DFT results

When a (111)-oriented VCo3 surface (Pm-3m, no. 221) (10.0 Å thick layer) is calculated with vdW-DF2 (remark: doubtful: it includes the strain energy of another functional's geometry), the surface energy per unit area is 2.11 J m-2. When a (010)-oriented HgZnSe2 surface (Cm, no. 8) (6.2 Å thick layer) is calculated with HSE06, the surface energy per unit area is 0.27 J m-2. We ran HSE06 on a (10-10)-oriented La3Pt2CuIn3 surface (P-62m, no. 189) (13.3 Å thick layer) (remark: doubtful: it includes the strain energy of another functional's geometry) and found that its surface energy per unit area is 1.17 J m-2. We ran PBEsol on a (010)-oriented IrGaGe2 surface (Cmcm, no. 63) (12.8 Å thick layer) and found that its surface energy per unit area is 0.96 J m-2. We ran LDA on a (0001)-oriented Pu2TaRh9 surface (P-3m1, no. 164) (20.4 Å thick layer) and found that its surface energy per unit area is 2.18 J m-2. We ran HSE06 on a (110)-oriented L21 ScCu2Ga surface (6.5 Å thick layer) (remark: doubtful: it includes the strain energy of another functional's geometry) and found that its surface energy per unit area is 1.46 J m-2. When a (100)-oriented FeCoPt surface (Imm2, no. 44) (3.9 Å thick layer) is calculated with PBEsol, the surface energy per unit area is 2.47 J m-2. When a (11-20)-oriented Sc2SiSe surface (R-3m, no. 166) (5.7 Å thick layer) is calculated with BEEF-vdW (remark: doubtful: it includes the strain energy of another functional's geometry), the surface energy per unit area is 1.39 J m-2. When a (100)-oriented Au4AgSn surface (C2/m, no. 12) (9.6 Å thick layer) is calculated with SevenNet-0 (machine-learned potential), the surface energy per unit area is 0.45 J m-2. When a (11-20)-oriented Al2B2P3As surface (P3m1, no. 156) (8.8 Å thick layer) is calculated with PET-MAD-S 1.6 (machine-learned potential), the surface energy per unit area is 0.42 J m-2. When a (010)-oriented V4Pd surface (Fmmm, no. 69) (8.5 Å thick layer) is calculated with PBEsol, the surface energy per unit area is 2.44 J m-2. When a (10-10)-oriented Mg5Bi surface (P-62m, no. 189) (19.2 Å thick layer) is calculated with HSE06 (remark: doubtful: it includes the strain energy of another functional's geometry), the surface energy per unit area is 0.66 J m-2. When a (100)-oriented Ti3Zn2Ga surface (Cmmm, no. 65) (4.0 Å thick layer) is calculated with PBEsol, the surface energy per unit area is 1.89 J m-2. When a (10-10)-oriented RhPd2In6 surface (P-3m1, no. 164) (7.8 Å thick layer) is calculated with PET-OMat-S (machine-learned potential), the surface energy per unit area is 0.76 J m-2. When the (100) surface of TiV2N (P4/nmm) (7.5 Å film) is calculated with r2SCAN, the surface energy per unit area is 2.88 J m-2. When a (11-20)-oriented CoCuAl3 surface (R3m, no. 160) (6.8 Å thick layer) is calculated with HSE06 (remark: doubtful: it includes the strain energy of another functional's geometry), the surface energy per unit area is 1.19 J m-2. We ran WC on a (001)-oriented V3Ru surface (Cmcm, no. 63) (4.2 Å thick layer) (remark: doubtful: it includes the strain energy of another functional's geometry) and found that its surface energy per unit area is 3.13 J m-2. We ran r2SCAN on the (10-11) surface of geikielite (MgTiO3) (R-3) (12.5 Å film) and found that its surface energy per unit area is 1.52 J m-2. We ran LDA on a (100)-oriented MgY2Se3 surface (I4/mmm, no. 139) (7.9 Å thick layer) (remark: doubtful: it includes the strain energy of another functional's geometry) and found that its surface energy per unit area is 1.15 J m-2. We ran HSE06 on a (001)-oriented Sc2NO surface (C2/c, no. 15) (6.7 Å thick layer) (remark: doubtful: it includes the strain energy of another functional's geometry) and found that its surface energy per unit area is 1.31 J m-2. We ran optPBE-vdW on the (100) surface of Ca2Rh2Sb (C2/c) (19.2 Å film) (remark: doubtful: it includes the strain energy of another functional's geometry) and found that its surface energy per unit area is 1.17 J m-2. We ran PET-MAD-S 1.6 (machine-learned potential) on a (010)-oriented BaPt2GeBi surface (P21/m, no. 11) (9.3 Å thick layer) and found that its surface energy per unit area is 0.61 J m-2. We ran r2SCAN on a (10-10)-oriented NbCoP surface (P-62m, no. 189) (5.2 Å thick layer) and found that its surface energy per unit area is 2.69 J m-2. When a (11-20)-oriented LiMgH3 surface (R-3, no. 148) (7.4 Å thick layer) is calculated with PBEsol, the surface energy per unit area is 0.65 J m-2.